Calculated properties

Ba2NbOS3 (Immm) | r²SCAN | shear modulus: 38.5 GPa | Young's modulus: 98.3 GPa | Poisson ratio: 0.28 | density: 4.88 g/cm³ | hydrostatic bulk modulus: 71.9 GPa | universal anisotropy index: 1.6
Ge4 Ho1 Rh6 (P-6m2, No. 187) | r²SCAN | shear modulus: 82.2 GPa | Young's modulus: 217 GPa | Poisson ratio: 0.32 | density: 10.6 g/cm³ | hydrostatic bulk modulus: 199 GPa | universal anisotropy index: 0.15
Sc4SiTe2Se (P2/m) | r²SCAN | shear modulus: 48.2 GPa | Young's modulus: 119 GPa | Poisson ratio: 0.23 | density: 4.90 g/cm³ | hydrostatic bulk modulus: 74.0 GPa | universal anisotropy index: 0.49
As2 Ba1 Cr1 Cu1 (I-4m2, No. 119) | r²SCAN | shear modulus: 29.2 GPa | Young's modulus: 75.3 GPa | Poisson ratio: 0.29 | density: 6.06 g/cm³ | hydrostatic bulk modulus: 58.9 GPa | universal anisotropy index: 0.45